When the reaction Hf(NEtMe)4 → C12H31HfN4* + H* (by C-H scission; Hf(NEtMe)4 = tetrakis(ethylmethylamido)hafnium) at a full inhibitor layer of butanal (bound by butanal → C4H7O* + ½ H2; 4.0 per nm²) on bare W(110) (1.48 nm² cell) is calculated with r2SCAN+rVV10 (remark: not checked against measurements; an unconfirmed saddle), the transition-state energy referenced to the reactants at infinite separation is 1.29 eV, the transition-state energy relative to the adsorbed state is 2.04 eV and the transition-state energy difference between the inhibited and uninhibited surfaces (inhibited − uninhibited, each at its best site) is 4.70 eV.
We ran rev-vdW-DF2 on molybdenum cluster (n = 5) on a monolayer MoSe2 support (most stable configuration found, no reaction with the surface) (remark: the same calculation in r2SCAN+rVV10 missed its lab check; rests on an intact structure that is metastable against reacting with the surface) and found that its E_(N−1) + E1 − EN (adsorbed clusters and isolated adatom) is 3.78 eV and its energy cost of dividing into two surface-bound clusters with 3 and 2 atoms is 4.13 eV.
We ran rev-vdW-DF2 on the reaction H2O* → OH* + H* on Si-terminated tetragonal MoSi2(112) and found that its oxygen-hydrogen distance in the activated complex (bond being broken) is 1.27 Å, its ν_imag of the transition state (magnitude, slab frozen) is 1214 cm-1, its net Bader charge of the adsorbate at the transition state is -0.45 e and its ZPVE correction to the forward barrier height is -0.16 eV.
We ran G0W0 from r2SCAN + r2SCAN relaxation energies on C on Sc's site in ScAl7N8 (Cm) (an ordered alloy) (remark: a charge may not be stable; the host's gap may be too narrow; not converged with the cell's size; not checked against measurements) and found that its trap level Et − Ev (−/0) is 4.40 eV.